HfCuAl in Imma; r²SCAN; L* value 78; a* (CIELAB colour) 0.00; CIE b* 12; chroma C* 12
K3CaMg2H9 (potassium calcium magnesium hydride) in No. 164; r2SCAN+SOC; Eg (r2SCAN+SOC) 3.73 eV
SrCeTi2O6 (strontium cerium titanium oxide) in No. 121; r2SCAN+U; reflectivity at 450 nm 13 %; reflectivity at 550 nm 11 %; reflectivity at 633 nm 9 %; reflectivity at 650 nm 8 %
CaNi2Al3 intermetallic in No. 191; r²SCAN; mean Bader effective charge QB of Ca 1.36 e; mean Bader effective charge QB of Ni -2.18 e; mean Bader effective charge QB of Al 1.00 e
Tl3AgMn2Cl8 (thallium silver manganese chloride) in No. 164; r2SCAN+U+rVV10; E above hull 90 meV atom⁻¹; ρ_calc 4.69 g/cm3; DFT+SOC formation energy -1.180 eV per atom
Ba3MgRh2O9 in P63/mmc; r²SCAN; DOS at EF 0.26 per eV per atom
Sc4Rh5Cu intermetallic in No. 123; r²SCAN; Fermi-level DOS projected onto Sc 3d orbitals (per eV per Sc atom) 0.25; Fermi-level DOS projected onto Rh 4d orbitals (per eV per Rh atom) 0.34; Fermi-level DOS projected onto Cu 3d orbitals (per eV per Cu atom) 0.27
BaPtV2O8 (barium platinum vanadium oxide) in No. 147; r²SCAN; mh (∥ ab) 9.3 m_0; mh* along c 2.8 m_0
CuPdOSe in No. 129; r²SCAN; volume 15.4 A^3/atom
Co3IrTe8 in C2/m; r2SCAN+rVV10; σ_abs/V for a small spherical nanoparticle in water at λ = 400–700 nm 18 μm²/μm³; σ_abs/V for a small spherical nanoparticle in water at λ = 700–1350 nm 6.5 μm²/μm³
RbKSnS3 (rubidium potassium tin sulfide) in No. 2; r2SCAN+rVV10; theoretical minimum direct band gap 2.77 eV; theoretical energy gap including spin-orbit interaction 2.75 eV
Sc2Pt5Au intermetallic in No. 55; r²SCAN; average Bader volume of Sc 9.3 Å³; average Bader volume of Pt 18.3 Å³; average Bader volume of Au 18.2 Å³
Ca2Ru12P7 (calcium ruthenium phosphide) in No. 174; r²SCAN; mean Bader effective charge QB of Ca 1.38 e; mean Bader effective charge QB of Ru -0.04 e; mean Bader effective charge QB of P -0.33 e
YSc5As6 (yttrium scandium arsenide) in No. 12; r²SCAN; volume 21.2 A^3/atom
Ba2Ca(BO3)2 in R-3m; r²SCAN; Ba 5p PDOS per atom integrated over occupied states 5.9; Ba 5p-band center vs. VBM (occupied states) -10.96 eV; B 2p PDOS per atom integrated over occupied states 1.1; B 2p-band center vs. VBM (occupied states) -4.01 eV; O 2p PDOS per atom integrated over occupied states 5.2; O 2p-band center vs. VBM (occupied states) -2.34 eV
C6H10Cu4I4N8S2 in No. 2; r2SCAN+rVV10; 11 component of the elastic stiffness tensor in Voigt notation 50.9 GPa; 12 component of the elastic stiffness tensor in Voigt notation 10.0 GPa; 13 component of the elastic stiffness tensor in Voigt notation 12.7 GPa; 22 component of the elastic stiffness tensor in Voigt notation 18.3 GPa; 23 component of the elastic stiffness tensor in Voigt notation 13.5 GPa; 33 component of the elastic stiffness tensor in Voigt notation 26.2 GPa